DFT results

Crystal, Space group, Case, Theory, Result
NiTaO4, I41md, "(110) surface, 11.6 Å film", PBEsol, surface energy σ 0.99 J/m²
TiWMoCo5, Amm2, -, PBEsol, lattice parameter a 4.145 Å; lattice parameter b 5.179 Å; lattice parameter c 8.877 Å; ρ_calc 10.85 g cm⁻³; average nearest-neighbor distance 2.459 Å; average distance d_avg from Mo to the 12 nearest atoms 2.582 Å
Ba2RuO2Se2, C2/m, "(010) surface, 8.0 Å film", PBEsol, maximum site-projected spin moment 1.134 μB
pyrite-type FeTe2, Pa-3, "(001) surface, 12.4 Å film", HISS, calculated minimum direct band gap 1.888 eV
CoPd3Ni3, Imm2, -, EAM (force field), V/N 12.8 Å³/atom
Mg3IrAu2, P4/mmm, -, r2SCAN, density of states within about 0.2 eV of the Fermi energy 0.256 states/eV per atom
Au2Sn3 (10-11), R-3c, 8.8-Å-thick slab, r2SCAN, density of states within about 0.2 eV of the Fermi energy 0.384 states/eV per atom
Al2BAs3 (010), Imm2, 5.7-Å-thick slab, PET-OMat-S+D3(BJ) (machine-learned potential), surface energy σ 1.21 J/m²